First-principles data

r²SCAN+rVV10 gives PbMg<sub>2</sub>I<sub>6</sub> in #164 a calculated VBM–CBM gap of 1.3 eV.

r²SCAN gives a native oxygen interstitial (O<sub>i</sub>) in Ba<sub>5</sub>Ta<sub>2</sub>O<sub>10</sub> in #5 a binding energy of a single interstitial O atom of 0.72 eV, a ΔV on adding one O atom of 3.3 Å^3 and a change in the cell's net magnetic moment due to a single oxygen interstitial of 0.00 Bohr magnetons.

Our DFT code (LDA) gives Zr on nitride planes Al·Al·Al·Al·Al·Al·Ga·Al·Al·Al·Al·Ga·Ga·Ga on GaN at +0.5% strain, In in channel plane 2 (remark: planes in order from the GaN) an average barrier height of 1.42 eV, a minimum rumpling of a nitride plane of 0.53 Å, a depth of the 2DEG of 3.38 Å and a subband spacing of 0.821 eV.

r²SCAN gives the W<sub>5</sub>Si<sub>3</sub> (112) surface in #140 a surface energy per unit area of 2.4 J m-2.

PBE predicts that LaRh<sub>2</sub>As<sub>2</sub> in #129 has a V/N of 19 Å³ per atom.

PET-MAD corrected by r²SCAN, by classical dynamics predicts that velikite (Cu<sub>2</sub>HgSnS<sub>4</sub>) (remark: an upper limit) has a log Cu tracer diffusivity (or upper bound) in the defect-free crystal at 600 K of -8.31 log₁₀ of cm²/s.

r²SCAN gives CuNbS2 in P63mc a theoretical density of 5.60 g/cm3, a formation energy with respect to competing phases of 29 meV atom⁻¹, an atomization energy per atom of 5.03 eV/atom and a total DOS at the Fermi energy of 0.03 per eV per atom.

r²SCAN gives GdPt<sub>2</sub>In in #194 a V/N of 20 Å³ per atom.

r²SCAN predicts that CuNiO<sub>3</sub> in #148 has a maximum local moment m<sub>max</sub> of 0.77 Bohr magnetons, a saturation magnetic polarisation J<sub>s</sub> of 0.26 T and an absolute value of the spin polarization at E<sub>F</sub> of 100 %.

B3LYP-D3(BJ) energies with OrbMol vibrations in transition-state theory gives SiMe2(tBu)(N(CC(F)(F)F)CC(F)(F)F), 350 °C a log₁₀ of the oxide selectivity S<sub>oxide</sub> of 6.21.

VASP (PBEsol with hybrid band edges) gives CuI–CuBr mixed crystal with 20% CuBr and Se impurities at a density of 10^16.35 cm⁻³ (growth conditions: 225 °C, anion share 0.74) a log10 of the hole concentration in cm⁻³ of 18.43, an acceptor level above the valence band maximum of 0.433 eV, a log₁₀(compensating charge density/cm⁻³) of 17.27, a log₁₀ solid solubility (cm⁻³) of 17.48 and a dopant chemical potential relative to saturation of -0.0560 eV.

r²SCAN predicts that Lu<sub>2</sub>CoGa<sub>8</sub> in #123 has a formation energy per atom of -0.5 eV/atom.

HSE06 predicts that Be<sub>4</sub>GaAsTe<sub>4</sub> in #44 has a calculated E<sub>g</sub>^dir of 2.64 eV.

r²SCAN gives BaPt2As2 in P4/nmm a net magnetic moment μ of 0.0 μB/atom.

PBEsol predicts that Cd knocked out of GaP at −1% strain has a FP formation energy of 4.40 eV.

r²SCAN predicts that the (121) surface of Zr3Cu4Si4 in Immm (remark: on (121), nearest to Cu and Si) has a r2SCAN dissociative adsorption energy of CH<sub>4</sub> (adjacent fragments) of -0.11 eV.

HSE06 predicts that InSnF3 in R-3 has a calculated E<sub>g</sub>^dir of 3.51 eV.

r²SCAN gives KTa(BO<sub>3</sub>)<sub>2</sub> in #148 a net magnetic moment μ of 0.0 μB/atom.

VASP (PBE-TS) predicts that LAU-type AlPO4 at 380 K and 3 bar (Cl2 alone) has a heat of adsorption of 45.4 kJ/mol and a diffusion barrier of 2.70 RT.

r²SCAN predicts that Na3BaLaO4 in Cm has a theoretical density of 4.33 g/cm3, a formation energy with respect to competing phases of 33 meV atom⁻¹ and an atomization energy per atom of 4.61 eV/atom.

PBE gives the (110) surface of VSb2 in I4/mcm (another cut) a surface energy per unit area of 0.6 J m-2.

r²SCAN gives MgBrCl in #164 an ε<sub>∞</sub> (r2SCAN) of 2.88.

r²SCAN predicts that Ba<sub>3</sub>GeO<sub>5</sub> in #130 has a net magnetic moment μ of 0.0 μB/atom.

r²SCAN+U predicts that Ba<sub>2</sub>CuFeO<sub>5</sub> in #47 has a modulus of volume elasticity of 126 GPa, a shear modulus of 71 GPa and a Young modulus of 179 GPa.

perturbation theory for the dielectric response (r²SCAN) gives SrCa3O4 in Cmmm a high-frequency dielectric constant ε<sub>∞</sub> used in the polaron model of 3.54.

r²SCAN gives ilmenite-type ZnTiO<sub>3</sub> a theoretical density of 5.20 g/cm3, a formation energy with respect to competing phases of 9 meV atom⁻¹ and an atomization energy per atom of 5.59 eV/atom. In the lab, ZnTiO3 (R-3) shows a density of 5.16 g/cm³.

r²SCAN+rVV10 gives MgCd<sub>2</sub>I<sub>6</sub> in #162 a V/N of 35 Å³ per atom.

r²SCAN predicts that Pt<sub>13</sub>Cu<sub>2</sub>Zn<sub>5</sub> in #10 has a V/N of 14 Å³ per atom.

HSE06+D3 gives ordered ZnHf<sub>0.5</sub>Ti<sub>0.5</sub>N<sub>2</sub> in #31 a net magnetic moment μ of 0.0 μB/atom.

r²SCAN+rVV10 gives RbI<sub>7</sub> in #14 a net magnetic moment μ of 0.0 μB/atom.

r²SCAN gives Mo2CBi2 in P63/mmc a theoretical density of 10.02 g/cm3, an atomization energy per atom of 4.57 eV/atom and a total DOS at the Fermi energy of 0.566 per eV per atom.

PBEsol gives LiZn<sub>2</sub>GaO<sub>4</sub> in #7 (compare: mixture) a GGA-PBEsol atomic volume of 11.24 Å³ per atom and an E<sub>f</sub> (PBEsol) of -1.770 eV/atom.